Computed values

LuIrH3 (Pm-3m) by GGA-PBE → mass per unit volume 12.68 g cm⁻³, energy relative to the most stable decomposition products 75 meV per atom, cohesive energy per atom 4.05 eV/atom, DOS at the Fermi level 0.27 per eV per atom
GeSiAs2Se2 (Pnna) by r2SCAN meta-GGA → high-frequency relative permittivity 8.17
Ca3PbN (Pnma) by r2SCAN meta-GGA → ΔEf -0.9 eV/atom
calcium fluoride hydride (F-43m) by HSE06 hybrid DFT → calculated E_gap 6.2 eV
delafossite copper indium oxide by r2SCAN meta-GGA → mass per unit volume 6.39 g cm⁻³, energy relative to the most stable decomposition products 17 meV per atom, cohesive energy per atom 4.32 eV/atom
MoNi4 (I4/m) by r2SCAN, from the Fermi surface → average plasma frequency ωp 3.24 eV
LaLuSe3 (Cmcm) by r2SCAN meta-GGA → ε(0) 18
Pr4Pt16B3 (Pmm2) by r2SCAN+rVV10 → average volume per atom 17 Å^3/atom
Y2Bi4O9 (C222) by a calculation of effective masses (r2SCAN on HSE06's structure, without spin-orbit coupling) → ⟨mh*⟩ (r²SCAN) 2.60 m_0, electron density-of-states effective mass 0.38 m_0, smallest principal value of the conduction-band effective mass tensor 0.29 m_0, largest principal value of the conduction-band effective mass tensor 0.67 m_0, vertical energy gap from the conduction band edge to the next band up 1.74 eV, DOS effective mass md* for holes 4.17 m_0
SrCaCu4As4 (P4mm) by r2SCAN meta-GGA → solar absorptance of a flat surface 48 %, −Re(ε)/Im(ε) at a wavelength of 800 nm 0.79, reflectance R at λ = 800 nm 57 %, visible light transmission (VLT) at 10 nm film thickness 48 %, ΔR between polarizations at 800 nm 50 points
Cs2PdTeSe (Imm2) by r2SCAN+rVV10 → average volume per atom 35 Å^3/atom
BaCuCl (P4/nmm) by r2SCAN meta-GGA → ε(0) 14